Calculated properties

At the r2SCAN+rVV10 level, a surface Ni atom (bonded to 6 Al and 4 Ni, and to I of the adsorbate; 0.2 Å below the adsorbate-free surface's top heavy atom; one of 6 alike) beside reacted SiI4 (split into Si (on Al and Ni) and 4 × I (on Al and Ni)) on clean (110) surface of NiAl (adsorbate coverage of 1.08 per nm²) (remark: other products may be lower) shows a length of the shortest nickel–aluminum bond of 2.38 Å, a longest Ni-Al bond distance of 2.52 Å, a d$_{min}$(Ni–Ni) of 2.74 Å, a longest Ni–Ni bond length of 2.94 Å and a r(Ni_surf–I_ads) of 2.60 Å.